Computed values

[GFN1-xTB (tight binding)] Pb5SnZnSe7 [#160]: atomic volume = 25.0 Å^3/atom
[DFT-r2SCAN] WAlO4 [Cmmm]: longest W–neighbour distance in the first coordination sphere = 2.006 Å
[r²SCAN+rVV10] W2TiO6 [P-6m2]: atomic volume = 11.6 Å^3/atom
[DFT-HSE06] Cd2TaN3 [#12], +2.4% uniaxial strain along [100]: lattice parameter along the a axis = 5.757 Å, lattice constant b = 9.665 Å, unit cell dimension c = 5.837 Å, density = 9.812 g/cm^3, mean nearest-neighbor separation = 2.172 Å, shortest N nearest-neighbour distance = 2.071 Å
[MACE-MPA-0 (machine-learned potential)] Ga8P4As3Sb [#156]: compression modulus = 70 GPa
[DFT-r2SCAN] B2Al3N4P [I-4m2]: electron effective mass m* = 0.41 mₑ
[DFT-r2SCAN] CrMnPt6 [#123], -1% biaxial strain in the (110) plane: magnetic moment = 0.95 Bohr magnetons per atom
[BEEF-vdW] TiV5 [#65]: atomic volume = 14.1 Å^3/atom